Compound  Symmetry  Case  Functional  Remark  Result
wurtzite GaN doped with 33.3% Sc on the cation sites  -  (0001) growth plane, +1% biaxial strain, disorder represented by a single quasi-random Ga₃₂Sc₁₆N₄₈ supercell  r2SCAN+rVV10  -  Bader charge of Ga (average) 1.64 e; Bader charge of Sc (average) 1.90 e; Bader charge of N (average) -1.73 e
silver  Fm3̄m  Sn_Ag  PBEsol + defect scattering theory  -  Δρ0/c in the dilute limit 3.81 μΩ cm per at.%
bare Ru(0001)  -  HfCl4 adsorbed on a full inhibitor layer of pivalic acid (bound by tBuCOOH → C5H9O2* + ½ H2; 3.8 per nm²), 1.57 nm² cell, gas at 10 Pa  transition-state theory on r2SCAN+rVV10  not checked against measurements; with estimated vibrations  base-10 logarithm of the equilibrium fractional coverage of the intact adsorbate at 250 °C, without reactions -7.9
bare W(110)  -  ordered monolayer of the phosphonic acid C18H39O3P (R-PO(OH)2 → RPO3* + H2, R = octadecyl), 3.54 molecules per nm², 1 per cell  BEEF-vdW on rev-vdW-DF2 geometries  not checked against measurements  energy of reaction per attached molecule starting from the unfunctionalised substrate and the gas (negative if downhill) -4.15 eV; work function of the surface without the monolayer 5.06 eV
2H-tungsten disulfide  P6₃/mmc  C_W  r2SCAN+rVV10 with HSE06 band edges  -  maximum stable charge state, q_max 0.00 e
CH₃N(C)CH₂CCH₂(ads) → CH₃N(C)CH₂CCH(ads) + H(ads) on the Ni(111) surface  -  -  harmonic transition-state theory on RPBE//rev-vdW-DF2  -  log10 of the forward rate constant in s⁻¹ at 200 °C 10.9; log10 of the forward rate constant in s⁻¹ at 300 °C 11.3; log10 of the forward rate constant in s⁻¹ at 400 °C 11.5; log10 kb (s⁻¹ per site, unit coverages) at 300 °C 4.7
isolated neutral Na–Pt atom pair  -  lowest-energy state found, with respect to the isolated atoms  scalar-relativistic ωB97M-V  not checked against measurements; lacks spin-orbit coupling, which matters here  interatomic potential at 1.5 Å 9.687 eV; interatomic potential at 1.6 Å 5.866 eV; interatomic potential at 1.8 Å 1.743 eV; interatomic potential at 2 Å -0.409 eV; interatomic potential at 2.2 Å -1.594 eV
[Si(C₂H₃O₂)₂(OH)₄]²⁻(aq)  -  octahedral, singlet, ligand bound by 2 carboxyl O; ligand, in any protonation state: acetate  ωB97M-V/SMD//B3LYP-D4 with 12 explicit outer waters  -  Σq_IAO(outer H2O) -0.58 e
gaseous NbF5 in the saturated vapor over solid Nb4F20  -  crystal of discrete molecules packed in C2/m, 1 f.u. in the primitive cell  PBE0-D4//rev-vdW-DF2  the same calculation in rev-vdW-DF2 missed its lab check on differences between like compounds; melting and decomposition are ignored  gas-phase mole fraction at the 1 Torr saturation temperature 0.0044
gaseous GeCl2(NEt2)⁻  -  singlet, anion of: dichloro(diethylamido)germanium  ωB97X-D3(BJ)  -  zero-point energy 3.837 eV
non-crystalline InGaZnO₄  -  24 Ga atoms, melt-quench model no. 6, without defects  LAK on r2SCAN geometries  such values missed their lab check; a learned potential made the glass  mean absolute ⁷¹Ga NQCC (C_Q) over all Ga nuclei 15.0 MHz; average absolute ⁷¹Ga NQCC (C_Q) across the 10 sites bonded to 4 O atoms 14.0 MHz; average absolute ⁷¹Ga NQCC (C_Q) across the 12 sites bonded to 5 O atoms 16.4 MHz
GaN(10-10), with one F on each top Ga and one H on each top N  -  etch step *GaF + *N + HF(g) + H2O(g) → *GaF-F + *N-H + H2O(g) (HF splitting its H-F bond over GaF and N, with H2O as the proton's relay), 0.99 nm² slab cell  rev-vdW-DF2//r2SCAN+rVV10  not checked against measurements  co-adsorption energy of both molecules before reaction (negative if bound) -1.17 eV; ΔE_rxn (separated reactants → separated products) 0.36 eV; E(adsorbed products) − E(separated reactants) 1.11 eV